| formula | space group | method | ΔEf [eV/atom] | expt. |
|---|---|---|---|---|
| AlF3 | Im-3 | r²SCAN | -3.87 | AlF3 (hexagonal, R-3c): formation enthalpy = -1504.1 kJ/mol (298 K) |
| PrGa2Al2 | I4/mmm | r²SCAN | -0.51 | - |